Calculated properties

HSE predicts that HfTi2Ga [Pmmm] (remark: without LO-TO splitting) has a highest Γ-point phonon frequency of 237 cm-1.
r²SCAN gives Mo3Bi [Pm-3n] (remark: without LO-TO splitting) a highest Γ-point phonon frequency of 212 cm-1.
GGA-PBEsol predicts that Sc3In3GaN7 [R3m] (remark: without LO-TO splitting) has a highest Γ-point phonon frequency of 629 cm-1.
PET-OMat-S (machine-learned potential) gives CaAgSn3 [I4mm] (remark: without LO-TO splitting) a highest Γ-point phonon frequency of 178 cm-1.
PET-OMat-S (machine-learned potential) gives Sc2SeS [R3m] (remark: without LO-TO splitting) a highest Γ-point phonon frequency of 337 cm-1.
r²SCAN predicts that CaZrIr2 [P4/mmm] (remark: without LO-TO splitting) has a highest Γ-point phonon frequency of 257 cm-1.
PET-OMat-S (machine-learned potential) gives MnGaP2O8 [C2] (remark: without LO-TO splitting) a highest Γ-point phonon frequency of 1096 cm-1.
r²SCAN gives Sn2Si3 [Cm] (remark: without LO-TO splitting) a highest Γ-point phonon frequency of 469 cm-1.
GGA-PBEsol predicts that BaCaAu2P2 [P-3m1] (remark: without LO-TO splitting) has a highest Γ-point phonon frequency of 238 cm-1.
HISS gives MgY2ScP [P4/mmm] (remark: without LO-TO splitting) a highest Γ-point phonon frequency of 464 cm-1.
GGA-PBEsol predicts that BaSr3S4 [P4/mmm] (remark: without LO-TO splitting) has a highest Γ-point phonon frequency of 251 cm-1.
GGA-PBEsol gives B2 CoGa [Pm-3m] (remark: without LO-TO splitting) a highest Γ-point phonon frequency of 246 cm-1.